{"compound": "Ge-I", "system": "substitutional Ru, growth conditions chosen to minimise the dopant's formation energy, chemical potentials of -0.82 eV (Ru) and 0 eV (Ge) referenced to the elements", "method": "r2SCAN with HSE06 band edges", "remark": "an unsure finite-size correction; not checked against measurements", "defect formation energy at the valence band maximum (q = 0) [eV]": 2.00, "defect formation energy at the valence band maximum (q = -1) [eV]": 2.58, "formation energy with the Fermi level at midgap [eV]": 2.00}
{"compound": "amorphous phase of In-Ga-Zn-O with 3:2:1 cation stoichiometry", "system": "In atom (neighbours O at 2.16, 2.21, 2.23, 2.24 and 2.37 Å; H at 1.87 Å; nearest metal Ga at 3.12 Å; 1.87 Å from the defect) at interstitial H (charge -1; as H on metal; nearest metals In at 1.9 Å, In at 2.0 Å, Ga at 2.8 Å, Ga at 3.0 Å and In at 3.5 Å)", "method": "r2SCAN ΔSCF", "remark": "not checked against measurements; a learned potential made the glass; the structure isn't a minimum in HSE06; usually not the lowest form at this charge; without the cell's charged background, about 0.2 eV higher per unit of positive charge", "ΔBE(In 3d) relative to the In mean in the defect-free film [eV]": 0.05}
{"compound": "H-covered Si0.75Ge0.25(001)-2×1, coherently strained to Si (−1.0% in-plane strain)", "system": "reaction PH3(g) + H* → PH2* + H2(g) (exchange with a surface group; the two bonds swap partners) at a surface Si atom, cell cross-section 2.36 nm² parallel to the surface", "method": "transition-state theory on HSE06-D3(BJ)//r2SCAN+rVV10", "remark": "not checked against measurements; one random arrangement of the alloy", "lg(r/s⁻¹) per free surface site, gas → TS, 1 Torr, 400 °C": -10.7, "lg(r/s⁻¹) per free surface site, gas → TS, 1 Torr, 600 °C": -7.5, "lg(r/s⁻¹) per free surface site, gas → TS, 1 Torr, 800 °C": -5.5, "lg(r/s⁻¹) per free surface site, gas → TS, 1 Torr, 1000 °C": -4.0, "log10 k_ads→TS (k in s⁻¹) at 400 °C": -3.3, "log10 k_ads→TS (k in s⁻¹) at 600 °C": 0.2}
{"compound": "amorphous InGaZnO4 (cooled at 270 K/ps)", "system": "O atom (bonded to 2 In and 2 Ga; 3.15 Å from the defect) at interstitial H (charge -1; as a hydroxyl; nearest metals Zn at 2.6 Å, In at 2.6 Å, In at 2.7 Å, Ga at 3.0 Å and In at 3.4 Å)", "method": "r²SCAN", "remark": "such values missed their lab check; a learned potential made the glass; metals trap two of the electrons, and in HSE06 such forms are almost never as stable as charge +1", "¹⁷O quadrupole coupling constant (C_Q) [MHz]": 3.13, "η (EFG)": 0.79}
{"compound": "sinoite (Si2ON2)", "system": "Fe interstitial defect", "method": "G₀W₀@r2SCAN + r2SCAN relaxation energies", "remark": "a lower state may be missing; less sure for a partly filled d or f shell; an unsure finite-size correction; the host's gap may be too narrow; not converged with the cell's size; not checked against measurements", "(2-/3-) defect level above the top of the valence band [eV]": 6.67}
{"compound": "4H-SiC", "system": "H interstitial defect complexed with an O-on-C substitution, most stable configuration of each charge state", "method": "DD-r2SCAN", "remark": "not checked against measurements", "relaxation volume in charge state +1 with the Fermi level at the valence band maximum [Å^3]": 3.3, "V_rel (q = +1, EF = CBM) [Å^3]": 3.8, "slope of defect formation energy vs. (001) biaxial tensile strain, charge state +1, Fermi level at VBM [meV/%]": -144, "minimum ∂E_form/∂ε over orientations, uniaxial tension along [100] with lateral relaxation, charge state +1, Fermi level at Ev [meV/%]": -159, "maximum strain derivative of the defect formation energy over orientations, uniaxial tension along [100], charge state +1, Fermi level at the VBM [meV/%]": 12}
{"compound": "gaseous ZrCl2I", "system": "name: dichloroiodozirconium", "method": "r2SCAN-D4//ωB97X-D3(BJ)", "vertical ionization energy [eV]": 7.77}
{"compound": "Mo((CH3)3CN)2(HN(CH3)2)(N(CH3)2)(NH) adsorbed on Mo/N-terminated β-Mo2N(001)", "method": "rev-vdW-DF2", "shortest bond from adsorbate Mo to surface Mo [Å]": 2.77, "shortest H–Mo bond length between adsorbate and surface [Å]": 2.15, "shortest N–Mo bond length between adsorbate and surface [Å]": 1.97, "maximum C-C bond length within the adsorbate [Å]": 1.56, "max. Mo-N bond length (adsorbate) [Å]": 2.49, "max. C-N bond length (adsorbate) [Å]": 1.49}